| Crystal | Space group | System | Functional | Work function [eV] |
|---|---|---|---|---|
| YPt<sub>3</sub>P | I4mm | (1 0 0) surface plane, 4.0 Å thick film | r2SCAN meta-GGA | 4.0 |
| SmCo2Ge2 | I4/mmm | (101) surface, 11.0 Å film | DFT (PBEsol) | 4.6 |
| W<sub>3</sub>Cr | Fm-3m | (1 1 0) surface plane, 6.5 Å thick film | DFT (PBEsol) | 4.9 |
| Ba<sub>3</sub>Sr | Cmcm | (0 0 1) surface plane, 6.8 Å thick film | HSE06 hybrid DFT | 2.3 |
| SrCa<sub>4</sub>Mg | - | slab cut parallel to the (110) plane, roughly 8 angstroms thick, using the ordered phase's crystallographic axes, outermost calcium atoms replaced by lanthanum | r2SCAN meta-GGA | 2.8 |
| Ag6Al | R-3 | (11-20) surface, 3.8 Å film | DFT (PBEsol) | 4.4 |
| Mg<sub>3</sub>Au<sub>2</sub>Zn<sub>2</sub> | Cmmm | (1 1 0) surface plane, 11.9 Å thick film | DFT (PBEsol) | 4.4 |
| Au<sub>5</sub>CuSn<sub>6</sub> | P-31m | (10-10) surface plane, 12.9 Å thick film | HSE06 hybrid DFT | 4.4 |